low-density non-crystalline InGaZnO₄ (mass density 5.24 g/cm³), Ga atom (bonded to 4 O; 3.03 Å from the defect) at an O vacancy holding two H (charge 0; as two H on metals; the missing O was bonded to 2 In and 1 Ga; nearest metals Ga at 1.8 Å, In at 2.3 Å, In at 2.4 Å, Ga at 3.2 Å and Ga at 3.4 Å) by LAK on r2SCAN geometries (remark: such values missed their lab check; a learned potential made the glass) => C_Q(⁷¹Ga) -17.7 MHz
otherwise H-covered Si(110), band of the antisymmetric Si-H stretch of SiH2 bonded to Cl and Si (one mode per cell) at the reacting site after the step SiH2Cl2(g) → SiH2Cl* + Cl* (at two bonded surface atoms (bare Si and bare Si)), 1.3 nm² cell by PBEsol (remark: the product may have lower forms) => harmonic frequency ω 2157 cm-1
the reaction cyclo[CH(SiCl3)CHCHCHCH]* → cyclo[CH(SiCl2)CHCHCHCH]* + Cl* on Si-terminated C49-TiSi2(021) (axes a < c < b) by optB88-vdW//rev-vdW-DF2 (remark: not checked against measurements) => reaction energy at infinite separation of the adsorbed species -0.69 eV
antipolar orthorhombic Pbca HfO₂ with an erbium cation fraction of 12.5% and a compensating oxygen-vacancy concentration of 3.12% of O sites, zero external stress, random alloy modelled by one Hf₂₈Er₄O₆₂ SQS by HSE06 on r2SCAN+rVV10 geometries (remark: not checked against measurements; 4f levels left out) => computed Eg (counting any defect levels) 5.46 eV